## Rb3Ac3PuS8 (R-3m)
r²SCAN+rVV10 results
calculated energy gap: 0.90 eV

## Y4GeBi2Se (P2/m)
r²SCAN+rVV10 results
calculated energy gap: 0.00 eV

## monoclinic Na2Pb3PuS6 (C2/m, no. 12)
HSE06 results
calculated energy gap: 1.24 eV

## Si2ON2 (Cmc21)
GW (G0W0@r²SCAN) results
calculated energy gap: 7.63 eV